Simulation summary

Calculations on dissociative ionization of gaseous Rh(OH)2 by electron impact to give Rh(OH) + OH⁺ + 2 e⁻ with ωB97M-V//ωB97X-D3(BJ) (remark: not checked against measurements) yield a thermodynamic threshold energy at 0 K of 16.20 eV. Calculations on the step in which adsorbed Al(C2H5)2 and adsorbed ScI3 react to give adsorbed Al(C2H5)2I and adsorbed ScI2 on Al/Sc-terminated Al3Sc(111) with optB88-vdW//rev-vdW-DF2 (remark: the same calculation in rev-vdW-DF2 missed its lab check; a lower path, on which other bonds change too, may exist) yield an E_act vs. separately adsorbed reactants of 1.22 eV.